HfTa2Nb5N8 (space group P1), neutral N monovacancy (site 7 of 8), relative to the pure elements, supercell of 32 atoms | SCAN+rVV10 (remark: doubtful: it includes the strain energy of another functional's geometry) | formation energy: 3.49 eV
HfFe6Ga6 (space group Immm), neutral Hf on the Fe site (site 2 of 2), relative to the pure elements, supercell of 26 atoms | HSE06 (remark: doubtful: it includes the strain energy of another functional's geometry) | formation energy: 1.39 eV
V6FeIr (space group Pm-3), neutral N interstitial, 32-atom cell, from the pure elements | OFR2 (remark: doubtful: it includes the strain energy of another functional's geometry) | formation energy: -0.42 eV
Au3CuSn4 (space group P-3m1), neutral Au monovacancy (site 4 of 4), relative to the pure elements, supercell of 48 atoms | PBEsol+D3(BJ) (remark: doubtful: it includes the strain energy of another functional's geometry) | formation energy: 0.98 eV
Nb2MoAl3N6 (space group P3m1), neutral N monovacancy (next to 1 Mo and 3 Nb), relative to the pure elements, supercell of 48 atoms | HSE06 (remark: doubtful: it includes the strain energy of another functional's geometry) | formation energy: 0.16 eV
Rh2Pt (space group Pnma), neutral Rh on the Pt site, supercell of 24 atoms, under rhodium-rich conditions | r2SCAN | formation energy: -0.01 eV
Mg5Cd3S8 (space group P-4), neutral Mg interstitial, 32-atom cell, from the pure elements | PET-OMat-S (machine-learned potential) | formation energy: 1.68 eV
La2AlSi2 (space group P4/mbm), neutral Al monovacancy, relative to the pure elements, supercell of 30 atoms | r2SCAN | formation energy: 1.16 eV
SnPt3Se8 (space group P-3m1), neutral Pt monovacancy (site 2 of 2), relative to the pure elements, supercell of 36 atoms | r2SCAN+D3(BJ) | formation energy: 3.47 eV
ZnMnSiO5 (space group P-1), neutral Si monovacancy, relative to the pure elements, supercell of 32 atoms | PBEsol (remark: not the ground state) | formation energy: 10.81 eV
Si5C (space group P2/m), neutral C monovacancy, supercell of 24 atoms, under carbon-rich conditions | PBEsol | formation energy: -0.13 eV
Sc5Ir3 (space group P6_3/mcm), neutral H interstitial defect, supercell of 32 atoms, under iridium-rich conditions | SevenNet-l3i5 (machine-learned potential) | formation energy: -0.51 eV
Ti3Nb3Si4 (space group Amm2), neutral Ti vacancy (6-fold site), 30-atom cell, from the pure elements | r2SCAN | formation energy: 3.96 eV
RbAgInCl6 (space group C2), neutral native In interstitial, relative to the pure elements, supercell of 27 atoms | r2SCAN | formation energy: -5.00 eV
Sn3Ge7Si6 (space group Cm), neutral Sn monovacancy (site 2 of 3), relative to the pure elements, supercell of 32 atoms | optB88-vdW (remark: doubtful: it includes the strain energy of another functional's geometry) | formation energy: 1.03 eV
PtAl3 (space group Cmcm), neutral Al monovacancy (12-fold site), supercell of 32 atoms, under aluminum-rich conditions | PET-OMAD-S (machine-learned potential) | formation energy: 1.39 eV